First-principles data

Compound, Case, Functional, Remark, Result
Ga2O3 with an amorphous structure, "Ga atom (bonded to 4 O at 1.79 to 1.88 Å), defect-free, melt-quenched sample 1", HSE06 on r2SCAN geometries, such values missed their lab check; a learned potential made the glass, ⁷¹Ga quadrupolar coupling constant C_Q -13.9 MHz
isolated neutral Si–Pb diatomic system, for the lowest-energy unrestricted determinant found, scalar-relativistic r2SCAN, -, net unpaired electron count at an internuclear distance of 1.2 Å 0.00; net unpaired electron count at an internuclear distance of 1.3 Å 0.00; net unpaired electron count at an internuclear distance of 1.4 Å 0.00; net unpaired electron count at an internuclear distance of 1.5 Å 0.00; net unpaired electron count at an internuclear distance of 1.6 Å 0.00; net unpaired electron count at an internuclear distance of 1.8 Å 0.00
amorphous In-Zn-O with In:Zn = 1:3, metal with the most spin at an O vacancy (charge +1), LAK on r2SCAN geometries, not checked against measurements; a learned potential made the glass; the isotropic part lacks core polarization; such forms are almost never the stable ones; most sites may ionize in a larger cell, isotropic ¹¹⁵In hyperfine coupling (mean over 6 sites where that is In) 3204 MHz; isotropic ¹¹⁵In HFCC (minimum over 6 sites with In as that atom) 1987 MHz; ¹¹⁵In isotropic hyperfine parameter a_iso (upper end of the range over 6 sites where that metal is In) 4260 MHz; scatter (1σ) of the isotropic ¹¹⁵In hyperfine coupling (over 6 sites where that is In) 776 MHz
CCCHCHCHCO adsorbed on the Cu (111) facet, -, rev-vdW-DF2, -, Bader charge on the adsorbate (net) -0.41 e; adsorption-induced work function change at a coverage of one adsorbate per 0.9 nm² -0.87 eV; highest adsorbate normal-mode frequency (harmonic approximation) 3088 1/cm